Calculated properties

Formula  Symmetry  System  Functional  Formation energy E_f [eV]
monoclinic vanadium pentoxide  C2/m  neutral vacancy on the O sublattice, 4i, frac. coords. 0.15 0 0.48, μ_O at the O-rich limit  r2SCAN+rVV10  2.08
pyrite-type GeN2  Pa-3  neutral N vacancy, N-rich  r²SCAN  2.24
α-bismuth tetratitanate  -  neutral vacancy on the Bi sublattice, under bismuth-rich conditions  r²SCAN  5.75
orthorhombic AlCu3  Pmmn  neutral vacancy on the Al sublattice, under aluminum-rich conditions  r²SCAN  2.08
triclinic CrSr2N3  P-1  neutral vacancy on the Sr sublattice, 2i, frac. coords. 0.34 0.56 0.3, μ_Sr at the Sr-rich limit  r²SCAN  3.38
tetragonal Zr3SiO8  I-42m  neutral vacancy on the Si sublattice, under silicon-rich conditions  r²SCAN  12.87
CuAu-ordered In0.5Al0.5As  -  neutral vacancy on the As sublattice, under arsenic-rich conditions  r2SCAN+rVV10  3.58
tetragonal Co9YSi2  I41/amd  neutral vacancy on the Co sublattice, 32i, frac. coords. 0.12 0.04 0.19, μ_Co at the Co-rich limit  r²SCAN  1.39